Simulation summary

compound; space group; case; method; remark; result
MgGeO3 ilmenite; -; temperature: 300; DFT-r2SCAN; -; "lattice thermal conductivity in its best direction at 300 K by the Boltzmann equation in r2SCAN 18.09 W/(m K); mean lattice thermal conductivity with one isotope of each element at 300 K by the Boltzmann equation in r2SCAN 17.40 W/(m K); share of the heat-carrying phonons' scattering that is by four-phonon collisions at 300 K by the Boltzmann equation in r2SCAN 2.9 %; free path beyond which half of the heat is carried at 300 K by the Boltzmann equation in r2SCAN 66.3 nm; lattice thermal conductivity along a at 300 K by the Boltzmann equation in r2SCAN 18.09 W/(m K); lattice thermal conductivity along b at 300 K by the Boltzmann equation in r2SCAN 18.09 W/(m K)"
ceria (CeO2); Fm-3m, No. 225; -; DFT-r2SCAN; -; lattice thermal conductivity in its best direction at 300 K by the Boltzmann equation in r2SCAN 13.95 W/(m K)
wurtzite CdS; -; -; r2SCAN+rVV10; -; lattice thermal conductivity in its best direction at 300 K by the Boltzmann equation in r2SCAN 10.83 W/(m K)
Mg2TeO5; C2/c; temperature: 300; DFT-r2SCAN; -; "lattice thermal conductivity in its best direction at 300 K by the Boltzmann equation in r2SCAN 13.63 W/(m K); mean lattice thermal conductivity with one isotope of each element at 300 K by the Boltzmann equation in r2SCAN 10.55 W/(m K); share of the heat-carrying phonons' scattering that is by four-phonon collisions at 300 K by the Boltzmann equation in r2SCAN 5.2 %; free path beyond which half of the heat is carried at 300 K by the Boltzmann equation in r2SCAN 45.2 nm; lattice thermal conductivity along a at 300 K by the Boltzmann equation in r2SCAN 9.18 W/(m K); lattice thermal conductivity along b at 300 K by the Boltzmann equation in r2SCAN 8.62 W/(m K)"
Ga4SiO8; C2/m; -; DFT-r2SCAN; -; lattice thermal conductivity in its best direction at 300 K by the Boltzmann equation in r2SCAN 16.26 W/(m K)
La3SnS6; Cm, No. 8; temperature: 300, grain: 20; r2SCAN+rVV10; -; "lattice thermal conductivity in its best direction at 300 K by the Boltzmann equation in r2SCAN 1.48 W/(m K); mean lattice thermal conductivity with one isotope of each element at 300 K by the Boltzmann equation in r2SCAN 1.21 W/(m K); share of the heat-carrying phonons' scattering that is by four-phonon collisions at 300 K by the Boltzmann equation in r2SCAN 9.0 %; free path beyond which half of the heat is carried at 300 K by the Boltzmann equation in r2SCAN 10.5 nm; lattice thermal conductivity along a at 300 K by the Boltzmann equation in r2SCAN 1.01 W/(m K); lattice thermal conductivity along b at 300 K by the Boltzmann equation in r2SCAN 1.15 W/(m K)"
γ-WO3; -; -; DFT-r2SCAN; -; lattice thermal conductivity in its best direction at 300 K by the Boltzmann equation in r2SCAN 10.01 W/(m K)
Sr3SiO5; P4/ncc, No. 130; -; DFT-r2SCAN; -; lattice thermal conductivity in its best direction at 300 K by the Boltzmann equation in r2SCAN 1.93 W/(m K)
zinc-blende GaAs; -; -; DFT-r2SCAN; -; "lattice thermal conductivity in its best direction at 300 K by the Boltzmann equation in r2SCAN 44.30 W/(m K); rise in the lattice thermal conductivity in r2SCAN at 300 K with one isotope of each element 2.35 %"
AgCuCdSiSe4; I-4, No. 82; temperature: 300; DFT-r2SCAN; -; "lattice thermal conductivity in its best direction at 300 K by the Boltzmann equation in r2SCAN 1.13 W/(m K); mean lattice thermal conductivity with one isotope of each element at 300 K by the Boltzmann equation in r2SCAN 1.13 W/(m K); share of the heat-carrying phonons' scattering that is by four-phonon collisions at 300 K by the Boltzmann equation in r2SCAN 28.3 %; free path beyond which half of the heat is carried at 300 K by the Boltzmann equation in r2SCAN 38.3 nm; lattice thermal conductivity along a at 300 K by the Boltzmann equation in r2SCAN 1.13 W/(m K); lattice thermal conductivity along b at 300 K by the Boltzmann equation in r2SCAN 1.13 W/(m K)"
Zn3BeS4; I-42m, No. 121; temperature: 300; DFT-r2SCAN; -; "lattice thermal conductivity in its best direction at 300 K by the Boltzmann equation in r2SCAN 19.67 W/(m K); mean lattice thermal conductivity with one isotope of each element at 300 K by the Boltzmann equation in r2SCAN 20.05 W/(m K); share of the heat-carrying phonons' scattering that is by four-phonon collisions at 300 K by the Boltzmann equation in r2SCAN 9.4 %; free path beyond which half of the heat is carried at 300 K by the Boltzmann equation in r2SCAN 241.0 nm; lattice thermal conductivity along a at 300 K by the Boltzmann equation in r2SCAN 18.45 W/(m K); lattice thermal conductivity along b at 300 K by the Boltzmann equation in r2SCAN 18.45 W/(m K)"
KInTe2; I4/mcm; -; r2SCAN+rVV10; -; lattice thermal conductivity in its best direction at 300 K by the Boltzmann equation in r2SCAN 3.11 W/(m K)
Cu2ZrSe3; C2/m, No. 12; -; DFT-r2SCAN; -; lattice thermal conductivity in its best direction at 300 K by the Boltzmann equation in r2SCAN 1.77 W/(m K)
chalcopyrite-type ZnSiP2; -; temperature: 300, grain: 1; r2SCAN+rVV10; -; "lattice thermal conductivity in its best direction at 300 K by the Boltzmann equation in r2SCAN 28.80 W/(m K); mean lattice thermal conductivity with one isotope of each element at 300 K by the Boltzmann equation in r2SCAN 29.80 W/(m K); share of the heat-carrying phonons' scattering that is by four-phonon collisions at 300 K by the Boltzmann equation in r2SCAN 6.0 %; free path beyond which half of the heat is carried at 300 K by the Boltzmann equation in r2SCAN 528.8 nm; lattice thermal conductivity along a at 300 K by the Boltzmann equation in r2SCAN 28.80 W/(m K); lattice thermal conductivity along b at 300 K by the Boltzmann equation in r2SCAN 28.80 W/(m K)"
PbSb2O6-type CaSb2O6; P-31m, No. 162; -; DFT-r2SCAN; -; lattice thermal conductivity in its best direction at 300 K by the Boltzmann equation in r2SCAN 16.60 W/(m K)
2H-WSe2; P63/mmc, No. 194; -; r2SCAN+rVV10; -; lattice thermal conductivity in its best direction at 300 K by the Boltzmann equation in r2SCAN 57.50 W/(m K)
Na2CuP; Cmcm, No. 63; -; DFT-r2SCAN; -; lattice thermal conductivity in its best direction at 300 K by the Boltzmann equation in r2SCAN 3.93 W/(m K)
InGa2Sb3; Cc, No. 9; -; r2SCAN+rVV10; -; lattice thermal conductivity in its best direction at 300 K by the Boltzmann equation in r2SCAN 14.00 W/(m K)
AgCdAlTe3; Cm, No. 8; -; r2SCAN+rVV10; -; lattice thermal conductivity in its best direction at 300 K by the Boltzmann equation in r2SCAN 2.04 W/(m K)
Bi2MgO6; P42/mnm; -; DFT-r2SCAN; -; lattice thermal conductivity in its best direction at 300 K by the Boltzmann equation in r2SCAN 13.79 W/(m K)
CsLuCdTe3; Cmcm, No. 63; -; r2SCAN+rVV10; -; lattice thermal conductivity in its best direction at 300 K by the Boltzmann equation in r2SCAN 1.65 W/(m K)
La3InSe6; Cmc21, No. 36; -; r2SCAN+rVV10; -; lattice thermal conductivity in its best direction at 300 K by the Boltzmann equation in r2SCAN 2.34 W/(m K)
Sc2GeSe; I41/amd, No. 141; temperature: 300; r2SCAN+rVV10; "without scattering by electrons; metallic, and in good metals electrons carry most of the heat; the lattice part leaves out scattering by electrons, so may be too high"; "lattice thermal conductivity in its best direction at 300 K by the Boltzmann equation in r2SCAN 30.70 W/(m K); mean lattice thermal conductivity with one isotope of each element at 300 K by the Boltzmann equation in r2SCAN 30.69 W/(m K); lattice thermal conductivity along a at 300 K by the Boltzmann equation in r2SCAN 30.70 W/(m K); lattice thermal conductivity along b at 300 K by the Boltzmann equation in r2SCAN 30.70 W/(m K); lattice thermal conductivity along c at 300 K by the Boltzmann equation in r2SCAN 20.82 W/(m K)"
ZnAl4As4Se; R3m, No. 160; -; DFT-r2SCAN; -; lattice thermal conductivity in its best direction at 300 K by the Boltzmann equation in r2SCAN 27.74 W/(m K)
SrPrAl3O7; Cmm2, No. 35; -; DFT-r2SCAN; -; lattice thermal conductivity in its best direction at 300 K by the Boltzmann equation in r2SCAN 3.51 W/(m K)
LaPN2; C2/c, No. 15; -; DFT-r2SCAN; -; lattice thermal conductivity in its best direction at 300 K by the Boltzmann equation in r2SCAN 6.20 W/(m K)
MgCd2Se3; Cmc21, No. 36; temperature: 300; r2SCAN+rVV10; -; "lattice thermal conductivity in its best direction at 300 K by the Boltzmann equation in r2SCAN 4.38 W/(m K); mean lattice thermal conductivity with one isotope of each element at 300 K by the Boltzmann equation in r2SCAN 3.86 W/(m K); share of the heat-carrying phonons' scattering that is by four-phonon collisions at 300 K by the Boltzmann equation in r2SCAN 21.6 %; free path beyond which half of the heat is carried at 300 K by the Boltzmann equation in r2SCAN 140.9 nm; lattice thermal conductivity along a at 300 K by the Boltzmann equation in r2SCAN 3.50 W/(m K); lattice thermal conductivity along b at 300 K by the Boltzmann equation in r2SCAN 3.54 W/(m K)"
Cu2ZnSiSeS3; Cm; -; DFT-r2SCAN; -; lattice thermal conductivity in its best direction at 300 K by the Boltzmann equation in r2SCAN 7.37 W/(m K)
Al2SiSe; I-42d; -; r2SCAN+rVV10; -; lattice thermal conductivity in its best direction at 300 K by the Boltzmann equation in r2SCAN 19.33 W/(m K)
ordered In0.5Al0.5Sb; P-4m2, No. 115; -; r2SCAN+rVV10; -; "lattice thermal conductivity in its best direction at 300 K by the Boltzmann equation in r2SCAN 17.39 W/(m K); rise in the lattice thermal conductivity in r2SCAN with dispersion forces at 300 K with one isotope of each element 0.73 %"
ilmenite-type CuVO3; R-3, No. 148; -; DFT-r2SCAN; -; lattice thermal conductivity in its best direction at 300 K by the Boltzmann equation in r2SCAN 4.72 W/(m K)
Mg2Ga2Te2S3; P-3m1, No. 164; -; r2SCAN+rVV10; -; lattice thermal conductivity in its best direction at 300 K by the Boltzmann equation in r2SCAN 5.24 W/(m K)